Task: estimate the r2SCAN result for an As substitutional on Si in Sr3VSi2O8 (P-3m1) (1 out of 6).
Answer: lattice constant a 5.561 Å, lattice constant c 6.957 Å, mean distance from the doped site to its 4 nearest neighbours 1.899 Å and change in volume per atom 3.229 %

Task: estimate the PBEsol result for a film, in (11-20) orientation, of Y2PtTe (thickness ≈ 12 Å, indices referred to the ordered cell, Pd substituted for the outermost Pt).
Answer: work function 3.41 eV

Task: estimate the PBEsol result for Ba4SrGaAl5 (P-6m2).
Answer: density of states within about 0.4 eV of the Fermi level 0.696 states/eV per atom

Q: What does r2SCAN give for Y8IrZn2(100) (C2/m) (film 8.4 angstroms in thickness)?
A: The density of states within about 0.2 eV of the Fermi level is 1.116 states/eV per atom.

Task: estimate the AM05 result for Sc4Pt2AgZn (R-3m) (remark: doubtful: it includes the strain energy of another functional's geometry).
Answer: formation energy -0.78 eV per atom

Task: estimate the PET-MAD-S 1.6 (machine-learned potential) result for LiAg5Sc2Bi4 (C2/m).
Answer: bulk modulus 59 GPa

Task: estimate the r2SCAN result for a film, in (11-20) orientation, of BaMgAu2 (thickness ≈ 14 Å, indices referred to the ordered cell, Pd substituted for the outermost Au).
Answer: work function 2.95 eV

Q: What does WC give for neutral vanadium on the W site (site 2 of 2) in V2W3N5 (P-6m2) (calculated in a cell of 40 atoms)?
A: The density of states within about 0.4 eV of the Fermi level is 0.417 states/eV per atom.

Task: estimate the SevenNet-l3i5 (machine-learned potential) result for neutral interstitial F in Sn2PtSe6 (P-31m) (vs. pure elements, 27 atoms/cell) (remark: doubtful: it includes the strain energy of another functional's geometry).
Answer: formation energy -1.64 eV

Task: estimate the HSE06 result for MgHfN2 (P3m1) (remark: doubtful).
Answer: electron effective mass 0.74 electron masses

Q: What does AM05 give for ScAgF4(010) (P2_1/c) (film 12.9 angstroms in thickness)?
A: The ionization energy is 6.18 eV.

Task: estimate the HSE12s+SOC result for Sr5Se4Te(100) (I4/m) (film 19.9 angstroms in thickness).
Answer: computed band gap 2.66 eV